Computed values

Calculations on In4Te2S in P21212 with r²SCAN+rVV10 yield a magnetic moment of 0.00 μB/atom. With r²SCAN's bands fitted to HSE06's (with spin-orbit coupling), we obtain for NaSrHgBi in F-43m (temperature: 300, bands: hse06, carriers: holes, doping: 19) a band gap of the bands used, in HSE06 with spin-orbit coupling of 0.26 eV. Calculations on HfZrC2 in R-3m (spin-orbit: if heavy) with the Boltzmann equation for a metal (on r²SCAN's electron-phonon coupling, with PBEsol's spin-orbit correction) yield a phonon-limited resistivity at 300 K of 15.60 μΩ cm, a phonon-limited resistivity at 300 K along the best direction in r2SCAN, with any correction for spin-orbit coupling of 15.58 μΩ cm, a ratio of the highest to the lowest resistivity by direction in r2SCAN, with any correction for spin-orbit coupling of 1.00, a mean free path of electrons at 300 K in r2SCAN, with any correction for spin-orbit coupling of 24.7 nm, a Drude lifetime of the electrons at 300 K in r2SCAN, with any correction for spin-orbit coupling of 29.0 fs and a resistivity at 300 K of a square wire 8 nm wide in r2SCAN, with any correction for spin-orbit coupling of 58.9 μΩ cm. With r²SCAN+rVV10, we obtain for a (0001) slab of SiCH3 in P-3 an ionization potential of 4.14 eV. With r2SCAN, we obtain for Ba3CaMg5Bi6 in Cm a bulk modulus of 34 GPa. Calculations on low-BaSi2O5 with r²SCAN+rVV10 yield a shear modulus of 37 GPa and a Young's modulus of 93 GPa. With r2SCAN, we obtain for CdZnSb3As in P21/c a volume of 31.1 Å³/atom. Calculations on La2SiP2O2 in Ibam with r2SCAN yield a magnetic moment of 0.00 μB/atom. With r²SCAN+rVV10, we obtain for a (11-1) slab of SOF2 in Cm (remark: perhaps lowered by a distortion) a surface energy of 0.17 J/m2. Calculations on Cu2WTe4 in I-42m with r²SCAN+rVV10 yield a shear modulus of 18 GPa and a Young's modulus of 44 GPa. Calculations on Zn3BeSe4 in I-42m (temperature: 300) with r2SCAN yield a lattice thermal conductivity in its best direction at 300 K by the Boltzmann equation in r2SCAN of 15.45 W/(m K), a mean lattice thermal conductivity with one isotope of each element at 300 K by the Boltzmann equation in r2SCAN of 16.21 W/(m K), a share of the heat-carrying phonons' scattering that is by four-phonon collisions at 300 K by the Boltzmann equation in r2SCAN of 12.9 %, a free path beyond which half of the heat is carried at 300 K by the Boltzmann equation in r2SCAN of 159.7 nm, a lattice thermal conductivity along a at 300 K by the Boltzmann equation in r2SCAN of 15.45 W/(m K) and a lattice thermal conductivity along b at 300 K by the Boltzmann equation in r2SCAN of 15.45 W/(m K). Calculations on LiSn2N3 in Cmc21 with G0W0 with spin-orbit coupling yield a theoretical band gap of 2.10 eV. Calculations on Y2InH in P4/nmm with r2SCAN yield a bulk modulus of 62 GPa. With r²SCAN+U, we obtain for VO2F in Cmcm a density of 3.06 g/cm³ and an energy above competing phases of 73 meV/atom. Measurements on GaN (wurtzite, P63mc) find a thermal conductivity of 215 W/(m K) (in the basal plane, low defect density, natural isotopes). Calculations on 6H-GaN (temperature: 300) with r2SCAN yield a lattice thermal conductivity in its best direction at 300 K by the Boltzmann equation in r2SCAN of 177.09 W/(m K), a mean lattice thermal conductivity with one isotope of each element at 300 K by the Boltzmann equation in r2SCAN of 220.13 W/(m K), a share of the heat-carrying phonons' scattering that is by four-phonon collisions at 300 K by the Boltzmann equation in r2SCAN of 5.0 %, a free path beyond which half of the heat is carried at 300 K by the Boltzmann equation in r2SCAN of 272.0 nm, a lattice thermal conductivity along a at 300 K by the Boltzmann equation in r2SCAN of 177.09 W/(m K) and a lattice thermal conductivity along b at 300 K by the Boltzmann equation in r2SCAN of 177.09 W/(m K). With r²SCAN+rVV10, we obtain for Sr15LaBi12Br4 in C2221 a volume of 35.8 Å³/atom. With r2SCAN, we obtain for MgCo2O4 in P4122 (remark: without scattering by spins) a lattice thermal conductivity along a at 300 K by the Boltzmann equation in r2SCAN of 30.35 W/(m K), a lattice thermal conductivity along b at 300 K by the Boltzmann equation in r2SCAN of 30.35 W/(m K), a lattice thermal conductivity along c at 300 K by the Boltzmann equation in r2SCAN of 31.98 W/(m K), a mean lattice thermal conductivity with one isotope of each element at 300 K by the Boltzmann equation in r2SCAN of 31.16 W/(m K) and a lattice thermal conductivity in its best direction at 300 K by the Boltzmann equation in r2SCAN of 31.98 W/(m K). Calculations on the (11-20) surface of PbGe4Te5 in R3m with r²SCAN+rVV10 yield a surface energy of 0.45 J/m2. Calculations on Y3NTe3 in P21/c with r²SCAN+rVV10 yield a magnetic moment of 0.00 μB/atom. Calculations on TiCu4Si in Cmcm (spin-orbit: if heavy) with r2SCAN yield a phonon-limited resistivity at 300 K along the best direction of 9.32 μΩ cm, a ratio of the highest to the lowest resistivity by direction of 1.60, a phonon-limited resistivity at 77 K by Ziman's formula in r2SCAN, with any correction for spin-orbit coupling of 1.41 μΩ cm, a rise of the phonon-limited resistivity with temperature at 300 K in r2SCAN, with any correction for spin-orbit coupling of 0.381 % per K, a Drude lifetime of the electrons at 300 K in r2SCAN, with any correction for spin-orbit coupling of 19.9 fs and a plasma energy in r2SCAN, with any correction for spin-orbit coupling of 4.71 eV. Calculations on PtTe4 in C2/m with r²SCAN+rVV10 yield a magnetic moment of 0.00 μB/atom. With phonons at Γ and the response to a field (r²SCAN), we obtain for Cu3TaTe3Se in R3m (temperature: 600, bands: hse06, carriers: electrons, doping: 19) a static permittivity, as AMSET was given it of 8.3 and a polar phonon's effective energy of 20 meV. Calculations on Mo2BC in Cmcm with r2SCAN yield a bulk modulus of 333 GPa. With r²SCAN+rVV10, we obtain for BaMgHgSb2 in P3m1 a free path beyond which half of the heat is carried at 300 K by the Boltzmann equation in r2SCAN of 55.8 nm and a share of the heat-carrying phonons' scattering that is by four-phonon collisions at 300 K by the Boltzmann equation in r2SCAN of 10.8 %.